BeZnSTe(010) [Cm, no. 8], 7.7 Å thick film
functional: PBEsol
valence band maximum below the vacuum level: 5.73 eV